Computed values

Q: What does r2SCAN+rVV10//rev-vdW-DF2 give for the step in which adsorbed CH3CH(C)NCHC and adsorbed O react to give adsorbed CH3C(C)NCHC and adsorbed OH on Ni(111) (remark: not checked against measurements)?
A: The surface reaction energy ΔE, each adsorbate in its own cell is -0.50 eV.

Q: What does ωB97M-V/SMD//B3LYP-D4 with 12 explicit outer waters give for [AsCl3(H2O)] + Cl⁻ = [AsCl4]⁻ + H2O in water (remark: this method missed its lab check; the method's mean absolute error on like measurements is 1.8 log units; a species often fell apart among outer waters)?
A: The log10 of the association constant at 25 °C is -1.1 and the standard Gibbs free energy of reaction at 25 °C is 6.4 kJ mol⁻¹.

Task: estimate the r2SCAN+rVV10//rev-vdW-DF2 result for the elementary step CH3CH* → CH3C* + H* at the Al/Sc-terminated (111) surface of Al3Sc (remark: not checked against measurements).
Answer: surface reaction energy ΔE, each adsorbate in its own cell 0.60 eV

Task: estimate the r2SCAN-D4//ωB97X-D3(BJ) result for the gas-phase DI channel e⁻ + La(SiH3)Cl2 → 2e⁻ + La(SiH3)Cl⁺ + Cl (remark: not checked against measurements).
Answer: thermodynamic threshold (T = 0 K) 11.04 eV

Task: estimate the transition-state theory on rev-vdW-DF2//r2SCAN+rVV10 result for tetrakis(dimethylamido)zirconium adsorbed on clean Ru(0001) surface (at a gas pressure of 10 Pa, in a 1.01 nm² simulation cell) (remark: this method missed its lab check on desorption; crowded by its periodic images).
Answer: base-10 logarithm of the equilibrium fractional coverage of the intact adsorbate at 250 °C, without reactions 0.0

Q: What does r2SCAN-D4//ωB97X-D3(BJ) give for the dissociation of SiCl2(CO) into SiCl(CO) and Cl in the gas phase (remark: not checked against measurements)?
A: The bond strength (BDE, 0 K) is 3.44 eV.

Task: estimate the HSE06 result for a regular Si-Si bond site near the interface in model 3 of the SiO2/Si(001) stack (1.6 Å on the silicon side of interface no. 1) (remark: one site in one model; shallow levels aren't counted).
Answer: most stable charge state over the full Si bandgap 0.00 e

Task: estimate the RPBE//rev-vdW-DF2 result for H-precovered Mo(110) (10.7 H per nm²) with adsorbed MoCl4 (surface cell area 1.12 nm²) (remark: the same calculation in rev-vdW-DF2 missed its lab check on clean surfaces; it may split as it lands; an adsorbed state may be short-lived).
Answer: change in E_ads with respect to the pristine surface (positive = less strongly bound) 1.47 eV

Task: estimate the PBE0-D3(BJ)//ωB97X-D3(BJ) result for the gas-phase ligand exchange Al(CH3CH(CH3)O)(CH3)2 + Si2H6 → AlH(CH3CH(CH3)O)(CH3) + CH3SiH2SiH3 (remark: not checked against measurements).
Answer: heat of reaction ΔH at 298 K 4.6 kJ mol⁻¹

Q: What does rev-vdW-DF2 give for the band of the symmetric C-H stretch of CH3 bonded to C (2 modes per cell) at the reacting site after the step O-H* + Hf(MeCp)2Me(OMe) → O-Hf(MeCp)2(OMe)* + CH4 on hydroxylated α-Al2O3(0001), with 15.3 bridging OH per nm² (1.4 nm² cell) (remark: not checked against measurements; the product may have lower forms)?
A: The IR intensity per cell from the dynamic dipole normal to the surface is 0.8 km/mol.

Task: estimate the transition-state theory with Eckart tunneling on PW6B95-D3(BJ)//ωB97X-D3(BJ) result for the vapor-phase ligand metathesis of NbBr5 with Al(CH3)3 giving Nb(CH3)Br4 and Al(CH3)2Br (remark: not checked against measurements; one step's saddle wasn't found in DFT; overstated, as the saddle lies below the reactants).
Answer: log₁₀ of the rate coefficient in cm³ molecule⁻¹ s⁻¹ at 100 °C in the high-pressure limit -9.6, log₁₀ of the rate coefficient in cm³ molecule⁻¹ s⁻¹ at 200 °C in the high-pressure limit -9.7, log₁₀ of the rate coefficient in cm³ molecule⁻¹ s⁻¹ at 300 °C in the high-pressure limit -10.4 and log₁₀ of the rate coefficient in cm³ molecule⁻¹ s⁻¹ at 400 °C in the high-pressure limit -11.0

Q: What does scalar-relativistic r2SCAN give for an isolated pair of neutral Mo and Re atoms (lowest electronic state found, relative to the separate atoms) (remark: not checked against measurements; lacks spin-orbit coupling, which matters here)?
A: The interatomic potential at 1.1 Å is 130.9 eV, the interatomic potential at 1.2 Å is 77.06 eV, the interatomic potential at 1.3 Å is 44.06 eV, the interatomic potential at 1.4 Å is 23.89 eV, the interatomic potential at 1.5 Å is 11.75 eV and the interatomic potential at 1.6 Å is 4.639 eV.

Task: estimate the PBEsol result for H-doped Rh(111)/bcc Ta(110) coincidence interface (one solute atom per 0.75 nm², with Ta strained -0.4% and -2.4% to fit a 6:5 surface-cell match at 19.5° rotation) (remark: not checked against measurements; an idealized interface, with no sites tried inside the Ta).
Answer: energy change on moving the solute from an interstitial site in bulk Rh to the most stable segregation site -0.12 eV

Task: estimate the r2SCAN with HSE06 band edges result for Zr-site C in ordered Hf0.5Zr0.5O2 in P-1, no. 2 (ordered alloy) (remark: a charge may not be stable; the host's gap may be too narrow; the carriers probably lie mostly on the host's atoms).
Answer: acceptor level (−/0) above Ev 4.32 eV and acceptor level (−/0) below Ec 1.06 eV

Q: What does RPBE//rev-vdW-DF2 give for SiI2OC(CH3)(CHC(CH3)(O))* → acac* + SiI2* on the Si-terminated PtSi(011) surface (b < a < c) (acac: acetylacetonate) (remark: a much lower path may exist)?
A: The energy barrier for the surface reaction from the adsorbed initial state is 1.45 eV.

Task: estimate the r2SCAN ΔSCF result for N-site O in w-AlN (charge +1, atom: N with 4 Al at 1.87 to 1.91 Å, 3.1 Å from the defect) (remark: such values missed their lab check).
Answer: N 1s core-electron binding energy shift (ΔCEBE) relative to the pristine lattice 0.60 eV, initial-state component of the nitrogen 1s XPS chemical shift, referenced to the defect-free host 0.60 eV and final-state contribution to the N 1s core-level shift relative to the perfect crystal 0.00 eV

Task: estimate the B2GP-PLYP-D3(BJ)//ωB97X-D3(BJ) result for the gas-phase dissociation RuCpH(CO)2 → RuCpH(CO) + CO (remark: not checked against measurements).
Answer: bond strength (BDE, 0 K) 2.68 eV

Task: estimate the PBEsol on r2SCAN+rVV10 geometries result for TiO2 (anatase, 8 f.u. cell, 4 Si in place of Ti) (SG P2221, 1 SQS cell, unstressed, ideal-anatase axes a ≤ b) (remark: not checked against measurements).
Answer: average Born effective charge of Si along the a axis 4.38 e, mean silicon dynamical effective charge along the b axis 4.38 e, Born effective charge along c averaged over all Si ions 4.32 e, average Born effective charge of Ti along the a axis 5.58 e, mean titanium dynamical effective charge along the b axis 5.58 e and Born effective charge along c averaged over all Ti ions 4.85 e

Q: What does scalar-relativistic MP2 give for an isolated pair of neutral F and Sn atoms (lowest electronic state found, relative to the separate atoms) (remark: not checked against measurements)?
A: The interatomic potential at 0.5 Å is 902.7 eV, the interatomic potential at 0.6 Å is 506.1 eV, the interatomic potential at 0.7 Å is 298.9 eV, the interatomic potential at 0.8 Å is 184.8 eV, the interatomic potential at 0.9 Å is 117.2 eV and the interatomic potential at 1 Å is 73.25 eV.

Q: What does ωB97M-V/SMD//B3LYP-D4 with 12 explicit outer waters give for the aqueous acid–base equilibrium [Cu(C4H4O6)(H2O)3] ⇌ H⁺ + [Cu(C4H3O6)(H2O)3]⁻ (ligand, in any protonation state: L-tartrate) (remark: this method missed its lab check; the method's mean absolute error on like measurements is 1.6 log units)?
A: The −log₁₀ Ka (T = 25 °C) is 8.2 and the standard Gibbs free energy of reaction at 25 °C is 46.6 kJ mol⁻¹.

Q: What does TASK on r2SCAN geometries give for 4H-SiC:In (P63mc, [In] = 1.0×10²¹ cm⁻³, 2.08% of C sites) (periodically repeated neutral dopants, h site coordinated by 4 Si, r2SCAN lattice constants of the pristine host, site symmetry 3m, no SOC) (remark: not checked against measurements; another form is close in energy, and other methods may prefer it)?
A: The theoretical mean energy of the lowest minority-spin impurity band in the gap (above the valence band edge) is 1.41 eV, the theoretical bottom of the lowest minority-spin impurity band in the gap (above the valence band edge) is 1.36 eV, the theoretical top of the lowest minority-spin impurity band in the gap (above the valence band edge) is 1.44 eV, the electron filling of the lowest-energy minority-spin impurity band in the bandgap is 100 %, the share on In of the lowest minority-spin impurity band in the gap is 31 % and the neighbor-atom character around In of the lowest in-gap impurity band in the minority-spin channel is 26 %.

Q: What does ωB97M-V//ωB97X-D3(BJ) give for the gas-phase dissociation AlMe2(OH)⁺ → AlMe(OH)⁺ + CH3 (remark: not checked against measurements)?
A: The energy of dissociation at 0 K is 0.89 eV.

Task: estimate the HSE06 on r2SCAN+rVV10 geometries result for wurtzite-structure AlN containing 6.25 at.% zinc and 2.08 at.% tungsten relative to total cations (zero stress, single Al44Zn3WN48 SQS, lowest-energy unconstrained switching path found, 48 f.u. reversed) (remark: not checked against measurements).
Answer: activation barrier for ferroelectric switching 73.3 meV per formula unit

Task: estimate the r2SCAN result for an N dangling bond bonded to three Ga in the HfO2/GaN(0001) interfacial region (HfO2/N-polar GaN(000-1) interface 2, 1.3 Å away on the GaN side, EF = EV(GaN), relative to H2 molecules) (remark: one site in one model; not checked against measurements).
Answer: E^f (q = 0), H-passivated site as reference 2.23 eV and E^f (q = -1), H-passivated site as reference 3.21 eV

Q: What does r2SCAN+rVV10 give for a surface O atom (bonded to Ga, and to In of the adsorbate; accepting an H bond from O; 0.5 Å below the adsorbate-free surface's top heavy atom) beside the adsorbed product of the step O-In(NMe2)2* + H2O → O-In(NMe2)(OH)* + HNMe2 (earlier: In(NMe2)3 monomer binds at O-H and loses NMe2 as HNMe2) on amorphous InGaZnO4 surface at a coverage of 6.9 OH per nm² (at a coverage of 0.86/nm²) (remark: one small patch, and a learned potential made the glass; the surface is metastable, as it has a lower form; the product may have lower forms)?
A: The oxygen–gallium bond length is 1.82 Å, the length of the O-In bond to the adsorbed species is 2.02 Å and the H···A hydrogen-bond length (accepted from O) is 2.17 Å.

Q: What does HSE06-D3(BJ)//r2SCAN+rVV10 give for the etch step *Hf + *OH + HF(g) → *Hf-F + H2O(g) (HF turning OH into H2O) on monoclinic HfO2(-111), hydroxylated (2.3 nm⁻² terminal OH, 2.3 nm⁻² bridging OH, 2.3 nm⁻² H2O) (1.31 nm² surface cell) (remark: not checked against measurements; a better way to the gas may need less)?
A: The desorption energy (E_des) of the gas-phase product is 1.07 eV.

Q: What does ωB97M-V/C-PCM//B3LYP-D4 give for the aqueous oxidation of the Si-Si bond of SiH(OH)-SiH2 in the ring SiH(OH)(SiH2)4 (a cluster model of amorphous silicon) by H2O2 (reactants plus 3 explicit H2O, etchant conc. 1 M, multistep oxidative route) (remark: this method missed its lab check; the change with temperature is unreliable)?
A: The log10 k (Eyring, per bond, k in s⁻¹, 80 °C, 1 M etchant) is -1.3.

Task: estimate the r2SCAN result for antipolar orthorhombic (Pbca) HfO2 with Ca on 6.25% of the cation sites and compensating vacancies on 3.12% of the O sites (stress-free, one quasi-random Hf30Ca2O62 cell) (remark: not checked against measurements).
Answer: total energy relative to the ferroelectric orthorhombic phase (Pca21) -17.2 meV per formula unit

Q: What does r2SCAN+rVV10 on rescaled rev-vdW-DF2 geometries give for a single Cu-for-Al substitution in the surface plane of IrAl(110) with mixed Al/Ir termination (remark: the same calculation in rev-vdW-DF2 missed its lab check on pure metals)?
A: The E_f(Cu_Al) with respect to solid Cu and Al is 2.34 eV and the energy of the impurity at this site relative to the same kind of site 4.4 Å deep (negative means more stable here) is 0.16 eV.

Q: What does B2GP-PLYP-D3(BJ)//ωB97X-D3(BJ) give for gaseous (CF3)2C=CH2 (name: hexafluoroisobutene)?
A: The vertical IE is 11.94 eV, the adiabatic IE is 11.43 eV and the adiabatic electron affinity (AEA) is 0.36 eV.

Task: estimate the transition-state theory on HSE06-D3(BJ)//r2SCAN+rVV10 result for the reaction O-H* + PCl3 → O-PCl2* + HCl on dried amorphous SiO2 with 1.4 × 10¹⁴ free OH/cm² and strained, exposed surface Si (at a gas pressure of 10 Pa, in a 1.45 nm² simulation cell) (remark: r2SCAN+rVV10 missed its lab check on sticking probabilities; one patch of a glass that a learned potential made; the slab has a lower form; with estimated vibrations).
Answer: log10 of the site-normalised net rate (s⁻¹) at 150 °C, parallel reactions not considered -10.7, log10 of the site-normalised net rate (s⁻¹) at 250 °C, parallel reactions not considered -8.8, log10 of the site-normalised net rate (s⁻¹) at 350 °C, parallel reactions not considered -7.5 and log10 of the site-normalised net rate (s⁻¹) at 450 °C, parallel reactions not considered -6.5

Task: estimate the HSE06 on r2SCAN geometries result for an In atom (bonded to 5 O and 1 H; to 5 O without the defect; 2.40 Å from the defect) at interstitial H (charge -1; as H on metal; nearest metals In at 1.8 Å, In at 2.0 Å, In at 2.4 Å, In at 3.2 Å and In at 3.6 Å) in amorphous In-Ga-Zn-O (In:Ga:Zn = 4:1:1) (remark: such values missed their lab check, which had only other elements; a learned potential made the glass; the structure isn't a minimum in HSE06; usually not the lowest form at this charge; includes a lasting rearrangement of the glass).
Answer: quadrupole coupling constant C_Q of ¹¹⁵In -248 MHz